(0001)-oriented α-Al₂O₃ with a hydroxylated surface (15.3 bridging OH sites/nm²), loss peak (mostly the O-H stretch of hydrogen-bonded OH bonded to two Al and Hf; the lower in wavenumber of 2 such) in the infrared difference spectrum (after less before, reacting groups only, field normal to the surface, 20 cm-1 line width) of the step O-H* + O-HfCl3* → (O)2HfCl2* + HCl (earlier: HfCl4 binds at O-H and loses Cl as HCl), simulation cell of 1.4 nm² by r²SCAN+rVV10 (remark: not checked against measurements; the product may have lower forms) → decrease in IR intensity per cell (single-line equivalent, matched by peak height) 3.6 km/mol
β-Si₃N₄(0001) with surface densities of 6.0 nm⁻² for NH₂ and 6.0 nm⁻² for NH, loss peak (mostly the N-H stretch of hydrogen-bonded NH2 bonded to two Si) in the infrared difference spectrum (after less before, reacting groups only, field normal to the surface, 20 cm-1 line width) of the step N-MoF5* + N2H4 → N-MoF4(NHNH2)* + HF (earlier: MoF6 binds at N-H and loses F as HF; one surface proton had also moved), simulation cell of 1.5 nm² by r²SCAN+rVV10 (remark: not checked against measurements; the product may have lower forms) → decrease in IR intensity per cell (single-line equivalent, matched by peak height) 150 km/mol
hydroxylated monoclinic HfO₂(-111) slab carrying 2.3 bridging and 2.3 terminal OH groups per square nanometer, loss peak (mostly the O-H stretch of weakly hydrogen-bonded OH bonded to Hf) in the infrared difference spectrum (after less before, reacting groups only, field normal to the surface, 20 cm-1 line width) of the step (O)2HfCl2* + H2O → (O)2HfCl(OH)* + HCl (earlier: HfCl4 binds at O-H and loses Cl as HCl, then the grafted group loses Cl as HCl to another O-H), simulation cell of 1.3 nm² by r²SCAN+rVV10 (remark: not checked against measurements; the product may have lower forms) → decrease in IR intensity per cell (single-line equivalent, matched by peak height) 20 km/mol
alpha-cristobalite SiO₂ (101) surface carrying 4.9 × 10¹⁴ single silanols/cm², loss peak (mostly the O-H stretch of OH bonded to Hf; the lower in wavenumber of 2 such) in the infrared difference spectrum (after less before, reacting groups only, field normal to the surface, 20 cm-1 line width) of the step Hf-O-H* + SiCl4 → Hf-O-SiCl3* + HCl (earlier: HfCl4 binds at O-H and loses Cl as HCl, then H2O replaces the grafted group's Cl with OH, releasing HCl (three times)), simulation cell of 1.6 nm² by r²SCAN+rVV10 (remark: not checked against measurements; the product may have lower forms) → decrease in IR intensity per cell (single-line equivalent, matched by peak height) 7.3 km/mol
otherwise H-passivated Si(001)-(2×1) surface, loss peak (mostly the Si-H stretch of SiH2 bonded to two Si) in the infrared difference spectrum (after less before, reacting groups only, field normal to the surface, 20 cm-1 line width) of the step Cl* + H* → HCl(g) (with both atoms from the first of two neighbouring top atoms that aren't dimerised (SiH-Cl and SiH-H); each site atom also has an outer H), simulation cell of 2.4 nm² by r²SCAN+rVV10 (remark: not checked against measurements; this method's intensities are noisy on Si and Ge, and weak ones by twofold or more; the product may have lower forms) → decrease in IR intensity per cell (single-line equivalent, matched by peak height) 4.1 km/mol
bare (0001)-oriented Ru, loss peak (mostly the B-F stretch of F bonded to B) in the infrared difference spectrum (after less before, reacting groups only, field normal to the surface, 20 cm-1 line width) of the step F* + BF2* → BF3 (earlier: BF3 dissociates at its bond to F), simulation cell of 1.0 nm² by r²SCAN+rVV10 (remark: not checked against measurements; the product may have lower forms) → decrease in IR intensity per cell (single-line equivalent, matched by peak height) 110 km/mol
SiC(11-20) (4H polytype, otherwise H-capped), loss peak (mostly the Si-H stretch of SiH bonded to three C; the higher in wavenumber of 2 such) in the infrared difference spectrum (after less before, reacting groups only, field normal to the surface, 20 cm-1 line width) of the step SiH4(g) → SiH3* + H* (at two bonded surface atoms (bare Si and bare C)), simulation cell of 1.1 nm² by r²SCAN+rVV10 (remark: not checked against measurements; the product may have lower forms) → decrease in IR intensity per cell (single-line equivalent, matched by peak height) 9.8 km/mol
otherwise clean GaN(10-10), loss peak (mostly the Ga-H stretch of GaH bonded to three N) in the infrared difference spectrum (after less before, reacting groups only, field normal to the surface, 20 cm-1 line width) of the step H* + H* → H2(g) (at two bonded surface atoms (Ga-H and N-H)), 1.3 nm² cell by r²SCAN+rVV10 (remark: not checked against measurements; the product may have lower forms) → decrease in IR intensity per cell (single-line equivalent, matched by peak height) 56 km/mol
AlN(10-10) with all Al on-top sites singly occupied by NH₂ and all N on-top sites by H, loss peak (mostly the antisymmetric N-H stretch of weakly hydrogen-bonded NH2 bonded to Al) in the infrared difference spectrum (after less before, reacting groups only, field normal to the surface, 20 cm-1 line width) of the step N-H* + HfCl4 → N-HfCl3* + HCl, simulation cell of 0.9 nm² by r²SCAN+rVV10 (remark: not checked against measurements; noisy force constants; the product may have lower forms) → decrease in IR intensity per cell (single-line equivalent, matched by peak height) 1.2 km/mol
H-saturated Si₀.₅Ge₀.₅(100)-(2×1) with one H per dimerized surface atom, loss peak (mostly the Ge-H stretch of GeH bonded to Ge and two Si) in the infrared difference spectrum (after less before, reacting groups only, field normal to the surface, 20 cm-1 line width) of the step Si-H* + Hf(NMe2)4 → Si-Hf(NMe2)3* + HNMe2, simulation cell of 1.2 nm² by r²SCAN+rVV10 (remark: not checked against measurements; this method's intensities are noisy on Si and Ge, and weak ones by twofold or more; one random arrangement of the alloy; the product may have lower forms) → decrease in IR intensity per cell (single-line equivalent, matched by peak height) 46 km/mol